When CSe2 (Cmce) (at 0.5 GPa) is calculated with HSE06+D3, the mean atomic volume is 29.8 Å³ per atom.
We ran r2SCAN+rVV10 on Nb2Co3Al (P4/mmm) (+4.5% biaxial strain in the (110) plane) and found that its average DOS within approximately ±0.2 eV of the Fermi level is 0.850 states/eV per atom.
When LaAu4Ga3 (P4/mmm) is calculated with PET-OMAD-S (machine-learned potential), the VRH shear modulus G is 18.72 GPa, the Hill-averaged Young's modulus is 52.77 GPa, the second-order elastic constant C11 is 126.4 GPa, the second-order elastic constant C12 is 66.80 GPa, the second-order elastic constant C13 is 85.84 GPa and the second-order elastic constant C33 is 156.5 GPa.
We ran GGA-PBEsol on MoScN2 (R-3m) and found that its mean atomic volume is 10.3 Å³ per atom.
We ran r²SCAN on ZnC2N2S2 (C2/c) and found that its mean Zn-site bond distance (CN = 4) is 2.253 angstrom.
When Zn3PtBa (Pm-3m) is calculated with rev-vdW-DF2, the calculated band gap is 0.00 eV.
When Ge2H6Cl5SeTa (Cmc2_1) is calculated with PBEsol0+SOC, the calculated band gap is 4.15 eV.
We ran r²SCAN on IrMo3Ta4 (Pmmm) and found that its E_f is -0.36 eV atom⁻¹.